Simulation summary

1. Si3Ge (space group P-4m2) in which N replaces 1.56% of the Ge atoms (1.9×10²⁰ cm⁻³), ordered (non-random) alloy, ordered array of neutral dopants, undoped-host r2SCAN cell, site point group Cs, SOC off: DFT (r2SCAN) (remark: not checked against measurements; another form is close in energy, and other methods may prefer it) doping-induced valence band edge shift (aligned at the host cores) -0.008 eV, unfolded weight at the valence band edge Ev 94 %, N character of the VBM 0.5 %, difference in valence band edge energy between spin channels (minority minus majority) -0.010 eV, CBM shift upon doping, with host-core alignment -0.011 eV, spectral weight retained by the conduction band edge 77 %
2. cubic SrTiO3 (Pm-3m) with Ce at 6.25% of the Ti positions and a dopant density of 1.0 × 10²¹ /cm³, without spin-orbit coupling, periodic arrangement of neutral dopant atoms, undoped bulk r2SCAN cell dimensions: TASK on r2SCAN geometries (remark: not checked against measurements; forms that distort the whole host were lower) doping-induced valence band edge shift (aligned at the host cores) -0.030 eV, unfolded weight at the valence band edge Ev 99 %, Ce character of the VBM 0.0 %, CBM shift upon doping, with host-core alignment 0.067 eV, spectral weight retained by the conduction band edge 74 %, CBM weight on Ce 0.1 %
3. cubic BN (F-43m) with Ge at 1.56% of the B positions and a dopant density of 1.3 × 10²¹ /cm³, without spin-orbit coupling, periodic arrangement of neutral dopant atoms, undoped bulk r2SCAN cell dimensions: LAK on r2SCAN geometries (remark: not checked against measurements) doping-induced valence band edge shift (aligned at the host cores) -0.037 eV, unfolded weight at the valence band edge Ev 99 %, Ge character of the VBM 0.3 %, CBM shift upon doping, with host-core alignment -0.151 eV, spectral weight retained by the conduction band edge 98 %, CBM weight on Ge 6.2 %
4. In2O3 in the Ia-3 structure with 2.08% substitution of O by Se (9.5×10²⁰ cm⁻³), without spin-orbit coupling, periodic arrangement of neutral dopant atoms, undoped bulk r2SCAN cell dimensions: TASK on r2SCAN geometries (remark: not checked against measurements) doping-induced valence band edge shift (aligned at the host cores) -0.021 eV, unfolded weight at the valence band edge Ev 91 %, Se character of the VBM 0.7 %, CBM shift upon doping, with host-core alignment 0.068 eV, spectral weight retained by the conduction band edge 97 %, CBM weight on Se 1.3 %
5. Ti-doped α-Ga2O3 (R-3c) with 3.12% of the Ga sites substituted (1.3×10²¹ cm⁻³), periodic neutral doping, host r2SCAN lattice, site symmetry 1, without spin-orbit coupling: TASK on r2SCAN geometries (remark: not checked against measurements; another form is close in energy, and other methods may prefer it) doping-induced valence band edge shift (aligned at the host cores) -0.015 eV, unfolded weight at the valence band edge Ev 97 %, Ti character of the VBM 0.2 %, difference in valence band edge energy between spin channels (minority minus majority) -0.001 eV, CBM shift upon doping, with host-core alignment 0.104 eV, spectral weight retained by the conduction band edge 97 %
6. Zn-site-doped ZnO (P63mc, [Bi]/([Bi]+[Zn]) = 2.78%, N_Bi = 1.2×10²¹ cm⁻³), without spin-orbit coupling, periodic arrangement of neutral dopant atoms, undoped bulk r2SCAN cell dimensions: TASK on r2SCAN geometries (remark: not checked against measurements) doping-induced valence band edge shift (aligned at the host cores) 0.008 eV, unfolded weight at the valence band edge Ev 90 %, Bi character of the VBM 0.0 %, CBM shift upon doping, with host-core alignment 0.245 eV, spectral weight retained by the conduction band edge 81 %, CBM weight on Bi 4.4 %
7. Cd-doped ZnO (P63mc, 1.39% of Zn sites substituted, 5.9×10²⁰ cm⁻³), without spin-orbit coupling, periodic arrangement of neutral dopant atoms, undoped bulk r2SCAN cell dimensions: LAK on r2SCAN geometries (remark: not checked against measurements) doping-induced valence band edge shift (aligned at the host cores) 0.008 eV, unfolded weight at the valence band edge Ev 99 %, Cd character of the VBM 0.3 %, CBM shift upon doping, with host-core alignment -0.015 eV, spectral weight retained by the conduction band edge 100 %, CBM weight on Cd 1.9 %
8. γ-InSe (R3m) with 3.12 at.% of the In sublattice occupied by Si (5.3×10^20 cm^-3), bulk, neutral dopants in a periodic supercell, site with 3 Se and 1 In neighbors above the layer midplane (along z), pristine r2SCAN+rVV10 lattice constants, 3m site symmetry, SOC neglected: r2SCAN on r2SCAN+rVV10 geometries (remark: not checked against measurements; another form is close in energy, and other methods may prefer it) doping-induced valence band edge shift (aligned at the host cores) -0.047 eV, unfolded weight at the valence band edge Ev 97 %, Si character of the VBM 0.4 %, CBM shift upon doping, with host-core alignment -0.094 eV, spectral weight retained by the conduction band edge 96 %, CBM weight on Si 2.0 %
9. GaN (P63mc) with B on 6.25% of the Ga sites (2.7×10²¹ cm⁻³), periodic array of neutral dopants, at the undoped r2SCAN lattice, no spin-orbit coupling: HSE06 on r2SCAN geometries (remark: not checked against measurements) doping-induced valence band edge shift (aligned at the host cores) 0.056 eV, unfolded weight at the valence band edge Ev 94 %, B character of the VBM 0.2 %, CBM shift upon doping, with host-core alignment -0.107 eV, spectral weight retained by the conduction band edge 94 %, CBM weight on B 3.4 %
10. Si3Ge (P-4m2) with P on 1.04% of the Si sites (3.8×10²⁰ cm⁻³), ordered alloy, periodic array of neutral dopants, site beside 4 Si, at the undoped r2SCAN lattice, site symmetry -42m, no spin-orbit coupling: TASK on r2SCAN geometries (remark: not checked against measurements; another form is close in energy, and other methods may prefer it) doping-induced valence band edge shift (aligned at the host cores) -0.028 eV, unfolded weight at the valence band edge Ev 99 %, P character of the VBM 0.5 %, CBM shift upon doping, with host-core alignment -0.039 eV, spectral weight retained by the conduction band edge 100 %, CBM weight on P 0.7 %
11. heavily doped InGaZnO4 (R3m) in which 1.4×10²¹ vanadium atoms per cm³ replace 11.1% of the zinc atoms, crystal with separate Ga and Zn layers, neutral dopants in a periodic supercell, undoped r2SCAN lattice parameters, without SOC: HSE06 on r2SCAN geometries (remark: not checked against measurements) doping-induced valence band edge shift (aligned at the host cores) -0.162 eV, unfolded weight at the valence band edge Ev 64 %, V character of the VBM 0.5 %, CBM shift upon doping, with host-core alignment -0.134 eV, spectral weight retained by the conduction band edge 99 %, CBM weight on V 0.6 %
12. Ga_Mg-doped MgZnO2 (Pmc21) at 12.5% site fraction, 2.6×10²¹ Ga/cm³, periodically doped ordered alloy, neutral impurities, r2SCAN cell parameters from before doping, excluding SOC: HSE06 on r2SCAN geometries (remark: not checked against measurements) doping-induced valence band edge shift (aligned at the host cores) -0.095 eV, unfolded weight at the valence band edge Ev 97 %, Ga character of the VBM 0.5 %, CBM shift upon doping, with host-core alignment -0.548 eV, spectral weight retained by the conduction band edge 96 %, CBM weight on Ga 6.3 %
13. InGaZnO4 (R3m) with Y on 11.1% of the Zn sites (1.4×10²¹ cm⁻³), crystal with Ga and Zn in separate layers, periodic array of neutral dopants, at the undoped r2SCAN lattice, no spin-orbit coupling: DFT (r2SCAN) (remark: not checked against measurements) doping-induced valence band edge shift (aligned at the host cores) -0.178 eV, unfolded weight at the valence band edge Ev 79 %, Y character of the VBM 0.7 %, CBM shift upon doping, with host-core alignment 0.007 eV, spectral weight retained by the conduction band edge 97 %, CBM weight on Y 1.2 %
14. ZnO (P63mc) with Ce on 2.08% of the Zn sites (8.8×10²⁰ cm⁻³), periodic array of neutral dopants, at the undoped r2SCAN lattice, site symmetry m, no spin-orbit coupling: LAK on r2SCAN geometries (remark: not checked against measurements; another form is close in energy, and other methods may prefer it; the relaxation didn't fully converge) doping-induced valence band edge shift (aligned at the host cores) -0.010 eV, unfolded weight at the valence band edge Ev 92 %, Ce character of the VBM 0.1 %, difference in valence band edge energy between spin channels (minority minus majority) 0.000 eV, CBM shift upon doping, with host-core alignment 0.050 eV, spectral weight retained by the conduction band edge 95 %
15. phosphorus-doped 2H-WSe2 (P63/mmc) at a doping level of 6.7×10²⁰ atoms/cm³ (2.08% Se-site substitution), layered bulk, neutral dopants in a periodic supercell, undoped r2SCAN+rVV10 lattice parameters, without SOC: LAK on r2SCAN+rVV10 geometries (remark: not checked against measurements) doping-induced valence band edge shift (aligned at the host cores) 0.122 eV, unfolded weight at the valence band edge Ev 90 %, P character of the VBM 4.8 %, CBM shift upon doping, with host-core alignment 0.035 eV, spectral weight retained by the conduction band edge 98 %, CBM weight on P 0.2 %
16. GaAlAs2 (space group P-4m2) in which Si replaces 1.56% of the As atoms (3.4×10²⁰ cm⁻³), periodically doped ordered alloy, neutral impurities, r2SCAN cell parameters from before doping, excluding SOC: DFT (r2SCAN) (remark: not checked against measurements) doping-induced valence band edge shift (aligned at the host cores) 0.084 eV, unfolded weight at the valence band edge Ev 89 %, Si character of the VBM 4.8 %, CBM shift upon doping, with host-core alignment 0.028 eV, spectral weight retained by the conduction band edge 99 %, CBM weight on Si 0.2 %
17. osmium-doped 2H-MoS2 (P63/mmc) at a doping level of 7.7×10²⁰ atoms/cm³ (4.17% Mo-site substitution), no SOC, bulk layered, periodic neutral dopants at the undoped r2SCAN+rVV10 lattice constants, mm2 site: r2SCAN on r2SCAN+rVV10 geometries (remark: not checked against measurements) doping-induced valence band edge shift (aligned at the host cores) -0.074 eV, unfolded weight at the valence band edge Ev 86 %, Os character of the VBM 7.1 %, CBM shift upon doping, with host-core alignment -0.021 eV, spectral weight retained by the conduction band edge 70 %, CBM weight on Os 1.5 %
18. SnO2 (tetragonal, P42/mnm) with 4.17% Te occupancy of the Sn site (1.1×10²¹ cm⁻³), without spin-orbit coupling, periodic arrangement of neutral dopant atoms, undoped bulk r2SCAN cell dimensions: TASK on r2SCAN geometries (remark: not checked against measurements) doping-induced valence band edge shift (aligned at the host cores) -0.018 eV, unfolded weight at the valence band edge Ev 100 %, Te character of the VBM 0.0 %
19. Te-doped BP (F-43m, 6.7×10²⁰ cm⁻³, 1.56% of P sites substituted), without spin-orbit coupling, periodic arrangement of neutral dopant atoms, undoped bulk r2SCAN cell dimensions: LAK on r2SCAN geometries (remark: not checked against measurements) doping-induced valence band edge shift (aligned at the host cores) -0.023 eV, unfolded weight at the valence band edge Ev 99 %, Te character of the VBM 1.1 %, CBM shift upon doping, with host-core alignment -0.064 eV, spectral weight retained by the conduction band edge 97 %, CBM weight on Te 3.7 %
20. ZnO (P63mc) with Ge on 2.08% of the Zn sites (8.8×10²⁰ cm⁻³), periodic array of neutral dopants, at the undoped r2SCAN lattice, site symmetry 3m, no spin-orbit coupling: LAK on r2SCAN geometries (remark: not checked against measurements) doping-induced valence band edge shift (aligned at the host cores) -0.020 eV, unfolded weight at the valence band edge Ev 89 %, Ge character of the VBM 0.0 %, CBM shift upon doping, with host-core alignment -0.142 eV, spectral weight retained by the conduction band edge 96 %, CBM weight on Ge 2.8 %